clean platinum (111) surface, ordered monolayer of the phosphonic acid C11H25O4P (R-PO(OH)2 → RPO3H* + ½ H2, R = 11-hydroxyundecyl)
functional: optB88-vdW on rev-vdW-DF2 geometries
remark: this kind of calculation missed its lab check; at one density or more, includes a rearrangement of the surface
coverage Γ of lowest E per molecule (tested at 3.75, 4.28 and 5): 5.00 molecules/nm²

clean aluminum (111) surface, ordered monolayer of the phosphonic acid C6H2F5O3P (R-PO(OH)2 → RPO3H* + ½ H2, R = pentafluorophenyl)
functional: BEEF-vdW on rev-vdW-DF2 geometries
remark: this kind of calculation missed its lab check
coverage Γ of lowest E per molecule (tested at 2.9, 3.63 and 4.15): 3.63 molecules/nm²

clean nickel (111) surface, ordered monolayer of the amine C6H7N (R-NH2 → RNH2*, R = phenyl)
functional: optB88-vdW on rev-vdW-DF2 geometries
remark: this kind of calculation missed its lab check
coverage Γ of lowest E per molecule (tested at 3.21, 3.85 and 4.81): 3.21 molecules/nm²

clean tantalum (110) surface, ordered monolayer of the amine C6H7N (R-NH2 → RNH2*, R = phenyl)
functional: r2SCAN+rVV10 on rev-vdW-DF2 geometries
remark: this kind of calculation missed its lab check; at one density or more, not every molecule is bonded to the surface; at one density or more, a ring has leant over, and binds through its carbons
coverage Γ of lowest E per molecule (tested at 3.72, 4.35 and 5.21): 3.72 molecules/nm²

bare RuO2(110), ordered monolayer of the carboxylic acid C19H38O2 (R-COOH → RCOO* + H*, R = octadecyl, H* on a surface anion)
functional: r2SCAN+rVV10 on rev-vdW-DF2 geometries
remark: this kind of calculation missed its lab check; r2SCAN+rVV10's magnetism here may be an artefact; at one density or more, not every molecule is bonded to the surface; at one density or more, protons moved, so the layer isn't quite the equation's product; at one density or more, without spin, though the layer may be magnetic
coverage Γ of lowest E per molecule (tested at 2.55, 3.4 and 5.1): 2.55 molecules/nm²

clean copper (111) surface, ordered monolayer of the alcohol C10H5F17O (R-OH → RO* + ½ H2, R = 1H,1H,2H,2H-perfluorodecyl)
functional: r2SCAN+rVV10 on rev-vdW-DF2 geometries
remark: this kind of calculation missed its lab check
coverage Γ of lowest E per molecule (tested at 2.6, 3.04 and 3.64): 3.04 molecules/nm²

bare (100)-oriented TiN surface, ordered monolayer of the alcohol C18H38O (R-OH → RO* + ½ H2, R = octadecyl)
functional: optB88-vdW on rev-vdW-DF2 geometries
remark: this kind of calculation missed its lab check
coverage Γ of lowest E per molecule (tested at 3.2, 3.74 and 4.48): 4.48 molecules/nm²

rutile SnO2, clean (110) surface, ordered monolayer of the phosphonic acid C7H9O3P (R-PO(OH)2 → RPO3H* + H*, R = benzyl, H* on a surface anion)
functional: r2SCAN+rVV10 on rev-vdW-DF2 geometries
remark: this kind of calculation missed its lab check; sensitive to the slab's thickness; at one density or more, not every molecule is bonded to the surface; at one density or more, a proton has passed between the heads, so the equation gives their average form; at one density or more, protons moved, so the layer isn't quite the equation's product
coverage Γ of lowest E per molecule (tested at 2.33, 3.11 and 4.66): 2.33 molecules/nm²

bare tetragonal SrTiO3(001), SrO-ended, ordered monolayer of the phosphonic acid C10H6F17O3P (R-PO(OH)2 → RPO3H* + H*, R = 1H,1H,2H,2H-perfluorodecyl, H* on a surface anion)
functional: r2SCAN+rVV10 on rev-vdW-DF2 geometries
remark: this kind of calculation missed its lab check; at one density or more, protons moved, so the layer isn't quite the equation's product; at one density or more, includes a rearrangement of the surface
coverage Γ of lowest E per molecule (tested at 1.65, 2.2 and 3.3): 1.65 molecules/nm²

bare (10-10)-oriented AlN surface, ordered monolayer of the carboxylic acid C3H6O2 (R-COOH → RCOO* + H*, R = ethyl, H* on a surface anion)
functional: optB88-vdW on rev-vdW-DF2 geometries
remark: this kind of calculation missed its lab check
coverage Γ of lowest E per molecule (tested at 2.59, 3.24 and 4.32): 3.24 molecules/nm²

clean wz-ZnO(10-10) surface, ordered monolayer of the amine C10H6F17N (R-NH2 → RNH2*, R = 1H,1H,2H,2H-perfluorodecyl)
functional: r2SCAN+rVV10 on rev-vdW-DF2 geometries
remark: this kind of calculation missed its lab check
coverage Γ of lowest E per molecule (tested at 1.99, 2.39 and 2.98): 2.39 molecules/nm²

bare monoclinic WO3(001), ordered monolayer of the carboxylic acid C12H22O2 (R-COOH → RCOO* + H*, R = undec-10-enyl, H* on a surface anion)
functional: BEEF-vdW on rev-vdW-DF2 geometries
remark: this kind of calculation missed its lab check; at one density or more, protons moved, so the layer isn't quite the equation's product
most favorable packing density by energy per molecule (1.84 or 3.69): 3.69 molecules/nm²

clean gold (111) surface, ordered monolayer of the phosphonic acid C12H11O3P (R-PO(OH)2 → RPO3H* + ½ H2, R = biphenyl-4-yl)
functional: rev-vdW-DF2
remark: this kind of calculation missed its lab check; without the herringbone reconstruction
coverage Γ of lowest E per molecule (tested at 3.43, 3.92 and 4.58): 4.58 molecules/nm²

bare (110)-oriented NiAl surface, ordered monolayer of the amine C4H11N (R-NH2 → RNH2*, R = butyl)
functional: optB88-vdW on rev-vdW-DF2 geometries
remark: this kind of calculation missed its lab check
most favorable packing density by energy per molecule (3.46 or 4.33): 3.46 molecules/nm²

rutile GeO2, clean (110) surface, ordered monolayer of the thiol C18H38S (R-SH → RS* + H*, R = octadecyl, H* on a surface anion)
functional: rev-vdW-DF2
remark: this kind of calculation missed its lab check; sensitive to the slab's thickness; at one density or more, not every molecule is bonded to the surface; at one density or more, protons moved, so the layer isn't quite the equation's product
coverage Γ of lowest E per molecule (tested at 2.8, 3.74 and 4.2): 2.80 molecules/nm²

adsorbate-free α-Al2O3(1-102), ordered monolayer of the carboxylic acid C19H38O2 (R-COOH → RCOO* + H*, R = octadecyl, H* on a surface anion)
functional: optB88-vdW on rev-vdW-DF2 geometries
remark: this kind of calculation missed its lab check
most favorable packing density by energy per molecule (2.74 or 4.11): 4.11 molecules/nm²

Ge(111), with one H on each top Ge atom, ordered monolayer of the alkene C20H40 (Ge-H* + R-CH=CH2 → Ge-CH2CH2R*, R = octadecyl)
functional: optB88-vdW on rev-vdW-DF2 geometries
remark: this kind of calculation missed its lab check
most favorable packing density by energy per molecule (3.61 or 4.81): 4.81 molecules/nm²

clean titanium (0001) surface, ordered monolayer of the thiol C12H26S (R-SH → RS* + ½ H2, R = dodecyl)
functional: r2SCAN+rVV10 on rev-vdW-DF2 geometries
remark: this kind of calculation missed its lab check; r2SCAN+rVV10's magnetism here may be an artefact; at one density or more, without spin, though the layer may be magnetic
coverage Γ of lowest E per molecule (tested at 3.85, 4.49 and 5.39): 3.85 molecules/nm²

clean h-La2O3(0001) surface, ordered monolayer of the alcohol C10H5F17O (R-OH → RO* + H*, R = 1H,1H,2H,2H-perfluorodecyl, H* on a surface anion)
functional: optB88-vdW on rev-vdW-DF2 geometries
remark: this kind of calculation missed its lab check; at one density or more, includes a rearrangement of the surface
coverage Γ of lowest E per molecule (tested at 2.49, 2.99 and 3.74): 3.74 molecules/nm²

bare (-111) surface of the monoclinic polymorph of ZrO2, ordered monolayer of the sulfonic acid C6H6O3S (R-SO3H → RSO3* + H*, R = phenyl, H* on a surface anion)
functional: optB88-vdW on rev-vdW-DF2 geometries
remark: this kind of calculation missed its lab check
most favorable packing density by energy per molecule (2.25 or 4.51): 2.25 molecules/nm²

bare β-Ga2O3(010), ordered monolayer of the phosphonic acid C4H11O3P (R-PO(OH)2 → RPO3H* + H*, R = butyl, H* on a surface anion)
functional: r2SCAN+rVV10 on rev-vdW-DF2 geometries
remark: this kind of calculation missed its lab check; at one density or more, protons moved, so the layer isn't quite the equation's product; at one density or more, includes a rearrangement of the surface
coverage Γ of lowest E per molecule (tested at 1.46, 2.91 and 4.37): 1.46 molecules/nm²

clean tungsten (110) surface, ordered monolayer of the thiol C11H25NS (R-SH → RS* + ½ H2, R = 11-aminoundecyl)
functional: rev-vdW-DF2
remark: this kind of calculation missed its lab check
coverage Γ of lowest E per molecule (tested at 3.54, 4.04 and 4.72): 3.54 molecules/nm²

bare (110)-oriented RuAl surface, ordered monolayer of the phosphonic acid C7H9O3P (R-PO(OH)2 → RPO3H* + ½ H2, R = benzyl)
functional: optB88-vdW on rev-vdW-DF2 geometries
remark: this kind of calculation missed its lab check; r2SCAN+rVV10's magnetism here may be an artefact
most favorable packing density by energy per molecule (3.19 or 3.99): 3.19 molecules/nm²